At the PBEsol level, a neutral Ti vacancy in Hf2TiCN2 [P-3m1] (24-atom cell) shows an electronic DOS in a window of about ±0.4 eV centered on the Fermi energy of 0.205 states/eV per atom. According to PBE, Cu4TiP2As2 [P4/mmm] has an electronic DOS in a window of about ±0.4 eV centered on the Fermi energy of 0.561 states/eV per atom. According to PBEsol, the N_O defect (site 3 of 3) in Ruddlesden–Popper Sr3V2O7 (14.3% N) (remark: doubtful: the average over energy may be far from the value at the Fermi level itself, and can even change the other way) has an electronic DOS in a window of about ±0.4 eV centered on the Fermi energy of 0.216 states/eV per atom. According to r²SCAN, a neutral V vacancy in TiVSi4 [P2/c] (24-atom cell) has an electronic DOS in a window of about ±0.4 eV centered on the Fermi energy of 0.347 states/eV per atom. According to LDA, the neutral V_Te defect (site 2 of 4) in Mo3ReS4Te4 [Pm, monoclinic] (24-atom cell) has an electronic DOS in a window of about ±0.4 eV centered on the Fermi energy of 0.233 states/eV per atom. At the PW91 level, the neutral v_Mn defect in CsCl-type VMn (32-atom cell) (remark: doubtful: the average over energy may be far from the value at the Fermi level itself, and can even change the other way) shows an electronic DOS in a window of about ±0.4 eV centered on the Fermi energy of 0.526 states/eV per atom. According to r²SCAN+D3(BJ), La substituting for Ta in TaWS4 [P-6m2] (1 in 4) has an electronic DOS in a window of about ±0.4 eV centered on the Fermi energy of 0.227 states/eV per atom. According to r²SCAN, full-Heusler TiRu2Al (remark: doubtful) has an electronic DOS in a window of about ±0.4 eV centered on the Fermi energy of 0.706 states/eV per atom.